Computed values

crystal  symmetry  case  method  remark  combined contribution of all carbon atoms to the net spin magnetisation [electrons]  combined contribution of all oxygen atoms to the net spin magnetisation [electrons]  combined contribution of all silicon atoms to the net spin magnetisation [electrons]
4H-SiC  #186  Oᵢ–Oᵢ center, spin-1/2 defect in the -1 charge state, near-C1 symmetry, 4H host  r2SCAN on HSE06 geometries  this charge is never the stable one  0.64  0.26  0.10